DFT results

Within PBEsol, Rb3RhClF5 in Cm (remark: doubtful) is found to have a CBM effective mass of 4.36 m_0.
ZrGe2O6 in P-31m was studied in LDA (remark: doubtful), where its CBM effective mass equals 0.78 m_0.
Within HLE16, Li2HgSiSe3Te in Cc is found to have a CBM effective mass of 0.21 m_0.
CdS (cadmium sulphide) in R3m (at 1.5 GPa) was studied in PBEsol, where its CBM effective mass equals 0.12 m_0. Experimentally, CdS (hexagonal, P63mc) at ambient pressure has an electron mass of 0.21 m_e.